m-hafnium dioxide, pair made of Y replacing Hf and an O monovacancy, O site with 3 Hf ligands, mean bond length 2.08 Å, net spin moment 1 μB when the charge is 0 and 0 μB when it is -1
functional: HSE06
remark: the host also self-traps holes; such values missed their lab check
PL band width W(0 K) for hole capture by the -1 state: 0.48 eV